{"formula": "Gd4MgMnCr2O12", "sg": "P-1, triclinic", "xc": "PBEsol", "remark": "the magnetic order is undecided", "total magnetic moment per atom [Bohr magnetons per atom]": 1.3}